DFT results

Compound, Space group, System, Theory, Substitution energy [eV]
Heusler MnCo2Si, "Fm-3m, no. 225", "Sn_{Si}, site fraction 1/8", DFT-PBEsol, 1.84
orthorhombic Al8WTi3, "Amm2, no. 38", "vanadium on the titanium site (site 2 of 3), site fraction 1/9", DFT-r2SCAN, 0.76
rhombohedral GeSi3, "R3m, no. 160", "Ga_{Ge}, site fraction 1/7", DFT-PBE, 0.60
orthorhombic PbAu2P2, "Cmcm, no. 63", "Sb_{Pb}, site fraction 1/6", SevenNet-0 (machine-learned potential), 0.22